Simulation summary

* baddeleyite-type hafnium oxide, As incorporated on the O sublattice (AsO), charge state +1, at the O site coordinated by 3 Hf at 2.04–2.14 Å: r²SCAN (remark: such values missed their lab check) initial-state O 1s binding-energy shift from the perfect crystal (one atom 4.3 Å from the defect's centre) 0.35 eV, initial-state O 1s binding-energy shift from the perfect crystal (one atom 4.5 Å from the defect's centre) 0.38 eV
* the gas-phase ligand exchange Rh(CH2CHCHCH2)Cp + Al(CH3)3 → Rh(CH2CHCHCH2)(CH3) + Al(CH3)2Cp: transition-state theory with Eckart tunneling on r²SCAN-D4//ωB97X-D3(BJ) (remark: not checked against measurements; in ωB97M-V at 300 °C it's limited by the products' separation, so only an upper bound) log10 of the rate constant in cm³ molecule⁻¹ s⁻¹ (100 °C, high-pressure limit) -33.6, log10 of the rate constant in cm³ molecule⁻¹ s⁻¹ (200 °C, high-pressure limit) -28.1, log10 of the rate constant in cm³ molecule⁻¹ s⁻¹ (300 °C, high-pressure limit) -24.5, log10 of the rate constant in cm³ molecule⁻¹ s⁻¹ (400 °C, high-pressure limit) -22.0
* gas-phase reaction SiCp(NMe2)3 → SiCp(NMe2)2 + NMe2: a collision-limit estimate on ωB97M-V//PBE0-D3(BJ) (remark: not checked against measurements) log10 of an upper bound on the high-pressure rate constant in s⁻¹ (200 °C) -24.5, log10 of an upper bound on the high-pressure rate constant in s⁻¹ (300 °C) -16.6, log10 of an upper bound on the high-pressure rate constant in s⁻¹ (400 °C) -11.0
* CH<sub>3</sub>OH* → CH<sub>3</sub>O* + H* on Mo(321): RPBE//rev-vdW-DF2 activation barrier from the adsorbed reactant 0.43 eV, energy of the transition state relative to the gas-phase reactant -0.03 eV
* reactant complex for gas-phase oxidative addition of H<sub>2</sub>O to RhCl(CO) to give RhH(OH)Cl(CO), triplet state: ωB97M-V//ωB97X-D3(BJ) (remark: not checked against measurements) enthalpy at 298 K relative to the separated reactants -57.4 kJ/mol
* bare GaAs(110), etch step Cl2(g) → Cl (on 1 As) + Cl (on 1 Ga) (Cl2 breaking its Cl-Cl bond), 1.35 nm² cell: r²SCAN+rVV10 (remark: not checked against measurements; a barrierless path may exist) activation barrier (from the start of the path) 0.03 eV, transition-state energy (relative to the separated reactants) -0.66 eV, reverse barrier 2.23 eV
* c-boron nitride, interstitial C (C<sub>i</sub>): DD-RSH-CAM (remark: a lower state may be missing; this method missed its lab check) transition level above valence band (-1/-2) 5.96 eV, transition level below conduction band (-1/-2) 0.58 eV
* reaction Ru(Me-amd)2* + H* → Ru(Me-amd)* + HMe-amd* on Ru/Si-terminated CsCl-type RuSi(110), HMe-amd: N,N'-dimethylacetamidine, Me-amd: N,N'-dimethylacetamidinate: RPBE//rev-vdW-DF2 (remark: the barrier may be far too high, as the path may not begin at the reactant's lowest pose; DFT didn't follow the whole path) activation barrier from the separately adsorbed reactants 2.18 eV
* 4H-SiC [P63mc], Be on C's site, 4H polytype, quasi-cubic (k) C site, charge +4, Be relaxed off the site, like an interstitial beside a vacancy, no free-carrier scattering, 1e20 defects/cm³, averaged over directions: PBEsol (partly with r²SCAN force constants) + T-matrix and Boltzmann transport (remark: the same calculation in r2SCAN missed its lab check on dopants that give free carriers; the defect's scattering is probably a little low; from a small supercell, whose images affect the defect strongly) lattice thermal conductivity at 300 K (with only the defect's force-constant change) 175 W/(m K)
* vapor-phase conversion of MoO<sub>2</sub>Cl<sub>2</sub> and BH<sub>3</sub> into MoH(O)<sub>2</sub>Cl and BH<sub>2</sub>Cl by exchange of ligands: collision-limit rate theory on CCSD(T)//ωB97X-D3(BJ) (remark: not checked against measurements; no saddle was found, and the real rate may be far lower; a second search found a slower path, over a saddle) log10 of an upper bound on the rate constant in cm³ molecule⁻¹ s⁻¹ (100 °C, high-pressure limit) -12.6, log10 of an upper bound on the rate constant in cm³ molecule⁻¹ s⁻¹ (200 °C, high-pressure limit) -11.6, log10 of an upper bound on the rate constant in cm³ molecule⁻¹ s⁻¹ (300 °C, high-pressure limit) -11.0, log10 of an upper bound on the rate constant in cm³ molecule⁻¹ s⁻¹ (400 °C, high-pressure limit) -10.5
* c-silicon, complex formed by interstitial H and a Pt substitutional (H<sub>i</sub>–Pt<sub>Si</sub>), charge +1, Cs symmetry, local vibrational mode: the highest of 2, mainly a stretch of Pt-H: PBEsol at r²SCAN's lattice (remark: the structure may be metastable in r2SCAN; may depend on the cell's size and k-points) harmonic wavenumber 1739 cm-1
* amorphous oxide with a metal composition of In:Ga:Zn = 4:1:1, Ga atom (bonded to 4 O; to 5 O without the defect; 2.37 Å from the defect) at an O vacancy holding one H (charge +1; as H on metal; the missing O was bonded to 3 In and 1 Ga; nearest metals In at 2.2 Å, In at 2.2 Å, In at 2.3 Å, Ga at 2.4 Å and In at 3.1 Å): HSE06 on r²SCAN geometries (remark: such values missed their lab check; a learned potential made the glass) quadrupole coupling C_Q of ⁷¹Ga 12.7 MHz